Simulation summary

hybrid DFT (HSE06) run on baddeleyite (zirconium(IV) oxide), interstitial hydrogen paired with scandium on the zirconium site, charge +1, spin 1/2, about C1 symmetry, nucleus: O with 3 Zr at 2.02 to 2.24 Å, 2.77 Å from the atom with the most spin (remark: a lower, rearranged state exists) finished: PAW-sphere p spin population of the atom = 0.043 electrons
DFT (r2SCAN) run on N on O's site with added H near the interface of amorphous Al2O3 on β-Ga2O3(-201), 1.1 Å into the β-Ga2O3 from interface 1 (remark: one site in one model; the passivant doesn't stay bonded at the defect; its depth differs with its charge; not checked against measurements) finished: binding energy of H relative to a free H atom (positive if bound), charge state +1 before and after binding = 4.00 eV
HISS run on N on Ge's site with added H near the interface of GeO2 on Ge(001), 4.0 Å into the Ge from interface 1 (remark: one site in one model; not checked against measurements) finished: passivation energy relative to H2 molecules (negative if exothermic) with the Fermi level at Ge midgap = -0.73 eV
r2SCAN+rVV10 on r2SCAN geometries run on one Ge atom inserted into a silicon-rich a-SiN:H network containing 13% hydrogen, Fermi level at mid-gap (remark: not checked against measurements; the glass is a bond-switching model; no lower charge was tried) finished: q of the most stable charge state = 0.00 e
rev-vdW-DF2 run on Si2H6 decomposition (Si2H6* → 2 SiH3*) on Co/Si-terminated CoSi(100) predosed with 3.4 CO per nm², 1.17 nm² cell (remark: this method missed its lab check on clean surfaces' barriers; the clean surface's value is doubtful) finished: transition-state destabilisation relative to the clean surface, both energies referenced to the gas (positive = less stable) = -0.04 eV
LAK on r2SCAN geometries run on amorphous Ga-Zn mixed oxide with a molar Ga-to-Zn ratio of 1:5, O atom (bonded to 4 Zn; 3.16 Å from the defect) at an O vacancy holding one H (charge +1; as H on metal; the missing O was bonded to 2 Ga and 1 Zn; nearest metals Ga at 1.7 Å, Zn at 2.0 Å, Ga at 2.9 Å, Zn at 3.1 Å and Ga at 3.4 Å) (remark: such values missed their lab check; a learned potential made the glass) finished: nuclear quadrupole coupling constant C_Q of ¹⁷O = 2.11 MHz
hybrid DFT (HSE06) run on monoclinic hafnium(IV) oxide (P2_1/c), tungsten on the hafnium site paired with silicon on the hafnium site, net spin 2 μB at charge 0 and 1 μB at charge -1, in a metastable form at charge 0 (remark: may be a broken-symmetry spin state) finished: mass-weighted atomic displacement between the relaxed 0 and -1 charge states = 1.45 amu^½ Å, largest single-atom relaxation between charge states 0 and -1 = 0.11 Å
LAK on r2SCAN geometries run on amorphous In-Zn oxide (In:Zn = 2:1), O atom (bonded to 2 In and 2 Zn; 3.59 Å from the defect) at an O vacancy (charge +2; the missing O was bonded to 3 In and 1 Zn; nearest metals In at 2.3 Å, In at 2.5 Å, In at 2.6 Å, In at 2.8 Å and Zn at 2.9 Å) (remark: such values missed their lab check; a learned potential made the glass; includes a lasting rearrangement of the glass) finished: nuclear quadrupole coupling constant C_Q of ¹⁷O = -2.52 MHz